Rb4TlY3O8 (rubidium thallium yttrium oxide) (R-3m) by r2SCAN shifted to the HSE06 gap -> refractive index at long wavelengths 1.91, electronic permittivity 3.65, refractive index at 589 nm 1.96, birefringence at long wavelengths 0.093, birefringence at 589 nm 0.108, Abbe number 21
Zr8Si (zirconium silicide) (I4/mmm) by r2SCAN meta-GGA -> bulk modulus 101 GPa